Computed values

With PBE0-D3(BJ), we obtain for gaseous SH2 a S-H distance (centre to ligand) of 1.341 Å, an intrinsic atomic orbital charge on the central S of -0.27 e and a Bader charge on the central S of 0.08 e. Calculations on gaseous SH(NMe2) (name: (dimethylamido)hydridosulfur) with ωB97X-D3(BJ) yield a S-H distance (center to ligand) of 1.357 Å, a S-N distance of 1.686 Å and a H-S-N angle of 101 degrees.